- C6H6In2I2Se4 (P-1), at 1 GPa: CAM-B3LYP+SOC calculated bandgap 6.07 eV
- SrCaMgPAs (Cmc21, no. 36), under biaxial strain of +3.6% in the (100) plane, other dimensions fixed: PBEsol+D3(BJ) calculated bandgap 1.16 eV
- W3As4 (I4/mmm): HSE06 calculated bandgap 0.00 eV
- TiV2AlC2 (P63/mmc, no. 194): MS1 calculated bandgap 0.00 eV
- La2ScAlO6 (I4/m, no. 87): HSE06 calculated bandgap 4.95 eV
- TiRh2Al5 (Cm, no. 8), with the lattice vectors of TiNi2Al5: HSE12s calculated bandgap 0.00 eV
- CaCr2S4 (P2/m), spins up-up-down: GW (G0W0@r2SCAN) calculated bandgap 2.07 eV
- MgHg3S2Se2 (R3m): HSE06 calculated bandgap 0.00 eV